Simulation summary

La2LuScO6 in C2/m by r²SCAN => shear modulus 74 GPa, Young's modulus 191 GPa